DFT-PBEsol gives CaTaO3(OH) [P2_1] a volume per atom of 11.3 Å³/atom. DFT-r2SCAN predicts that MgNiSn [F-43m] has a spectral width of the hyperbolic region of 0.00 eV, a chroma C* of 13, a CIE 1976 lightness (L*) of 77, an a* (CIE 1976 L*a*b*) of 4, a b* (yellowness/blueness) of 12 and a minimum principal-axis plasma energy ħω_p,min of 7.04 eV. DD-r²SCANH with spin-orbit coupling gives LiLaTa2O7 [I-4m2] a difference between the lowest direct and fundamental band gaps (E_dir − E_g) in DD-r2SCANH of 0.20 eV. DFT-r2SCAN predicts that Li3Ga2 [R-3m] has a phonon-limited resistivity at 300 K along the most conductive direction (r2SCAN) of 11.17 μΩ cm, a maximum-to-minimum directional resistivity ratio from the r²SCAN functional of 1.41, a r2SCAN electron-phonon resistivity at 77 K in the Ziman approximation of 1.77 μΩ cm, a phonon-limited (1/ρ)(dρ/dT) at T = 300 K from r2SCAN of 0.38 % per K, a τ_Drude (300 K, r2SCAN) of 12.2 fs and an unscreened plasma frequency ω_p from the r²SCAN functional of 5.70 eV. DFT-r2SCAN gives MoMnPt2 [P4/mmm] a volume per atom of 14.9 Å³/atom. DFT-r2SCAN predicts that Co2FeSi [Fm-3m] has a density of 7.63 g/cm3, a formation energy ΔE_cp relative to the most competing phases of -54 meV atom⁻¹, an atomization energy per atom of 5.11 eV per atom and a density of states at the Fermi level of 0.17 per eV per atom. r²SCAN+rVV10, harmonic gives La3Au3Sb4 [I-43d] a highest phonon frequency calculated with r2SCAN of 156 cm⁻¹, a largest imaginary phonon frequency (r2SCAN, given as negative, 0 if none) of 0 cm⁻¹, a frequency of the lowest-lying optic mode at the Brillouin-zone centre (r²SCAN, imaginary taken as negative) of 51 cm⁻¹, an average vibrational frequency of Sb (r2SCAN) of 115 cm⁻¹, a square root of the one-axis MSD of antimony atoms at 0 K calculated with the r²SCAN functional of 0.0367 angstrom and a r²SCAN average force constant of antimony of 101 N/m. r²SCAN+rVV10 predicts that MgCd3Se4 [P-43m] has a density of 5.06 g/cm3, a formation energy ΔE_cp relative to the most competing phases of 8 meV atom⁻¹ and an atomization energy per atom of 2.98 eV per atom.